DFT results

When Zr2RuRh in Amm2 is calculated with HSE06, the D(E) averaged from about 0.4 eV below to about 0.4 eV above EF is 0.413 states/eV per atom.
We ran r2SCAN on La2Pt3MnSi4 in P-4m2 and found that its D(E) averaged from about 0.4 eV below to about 0.4 eV above EF is 0.432 states/eV per atom, its spin polarization near EF is 4.72 % and its maximum spin magnetic moment on a single atom is 3.775 μB.
When a neutral vacant Se site (site 1 of 2) in ordered InTe0.375Se0.25S0.375 in Cm (supercell of 48 atoms) is calculated with HSE12s, the D(E) averaged from about 0.4 eV below to about 0.4 eV above EF is 0.258 states/eV per atom.
When a Cu-on-Nb substitution in NbIr3 in Pm-3m (on 1 of 8 sublattice sites) is calculated with r2SCAN, the D(E) averaged from about 0.4 eV below to about 0.4 eV above EF is 0.549 states/eV per atom.
We ran r2SCAN on In4BSb5 in Cm and found that its D(E) averaged from about 0.4 eV below to about 0.4 eV above EF is 0.057 states/eV per atom.
When neutral Ir on the vanadium site in VIr2Co in P4/mmm (supercell of 32 atoms) is calculated with r2SCAN+SOC, the D(E) averaged from about 0.4 eV below to about 0.4 eV above EF is 0.758 states/eV per atom.
We ran MN12-L on a neutral Ga vacancy in ScNi4Ga in F-43m (24-atom cell) and found that its D(E) averaged from about 0.4 eV below to about 0.4 eV above EF is 0.708 states/eV per atom.
When an O-on-N substitution (site 1 of 3) in Al5BN3As3 in P3m1 (on 1 of 12 sublattice sites) is calculated with LDA, the D(E) averaged from about 0.4 eV below to about 0.4 eV above EF is 0.129 states/eV per atom.